C40 molybdenum disilicide, Ir_Mo, 1/9 substitution
functional: r2SCAN
calculated gap between filled and empty levels: 0.000 eV

(001)-oriented intermetallic CoNi4 surface (space group I4/m), 3.5 Å thick film
functional: HSE06
remark: doubtful: the cells may be in different spin or electronic states, so their differences needn't come from the stated change
density of states within about 0.2 eV of the Fermi level: 0.198 states/eV per atom
spin polarisation near the Fermi level: 27.53 %
largest spin moment on one atom: 1.911 μB

Sr3Sb2S4Te2 (space group R-3m), neutral v_S (next to 3 Sb and 3 Sr), 33-atom cell, chemical potentials of the pure elements
functional: r²SCAN+D3(BJ)
formation energy: 2.92 eV

lanthanum aluminate (space group Imma), Ga_Al, 1/12 substitution
functional: PBEsol
substitution energy: 3.27 eV

intermetallic Sr2LaCu9 (space group C2/m), neutral v_Cu (site 1 of 3), 36-atom cell, chemical potentials of the pure elements
functional: PBEsol
formation energy: 0.77 eV

Ta3Mo2Fe (space group P4/mmm)
functional: r2SCAN
elastic constant C13: 146.8 GPa
elastic constant C33: 396.1 GPa
elastic constant C44: 63.09 GPa
largest spin moment on one atom: 1.793 μB
Poisson's ratio (Hill average): 0.338
longitudinal speed of sound in a polycrystal: 4.930 km/s

hafnium tantalum molybdenum carbide (HfTa2MoC3) (space group Cm)
functional: HSE12s
density of states within about 0.4 eV of the Fermi level: 0.177 states/eV per atom

intermetallic Ta2VCo3 (space group P63/mmc)
functional: PBEsol
volume: 12.7 Å³ per atom

Ta2WMoO11 (space group R3m), sheet, 2 layers
functional: rVV10
cleavage energy: 0.54 J/m²

(11-20)-oriented HgInPSe surface (space group R3m), 8.4 Å thick film
functional: BEEF-vdW
electron affinity: 4.62 eV

chromium antimony triselenide (space group Pnma), Zn_Cr, 1/8 substitution
functional: r²SCAN+rVV10
net spin moment of the cell: 20 μB
largest spin moment on one atom: 3.049 μB

(11-20)-oriented Sn2Ge3SeTe4 surface (space group R3m), 6.5 Å thick film
functional: SCAN+rVV10
remark: doubtful: the cell's symmetry or starting geometry may have kept it from a lower structure
electron affinity: 4.35 eV